First-principles data

compound; space group; system; method; result
trigonal Cs9K3Fe2W4O24; #164; -; r2SCAN+U; volume 21.4 Å³ per atom
NaSrCaSiO4F; P21/c; (100) surface; r²SCAN; surface energy 0.76 J/m²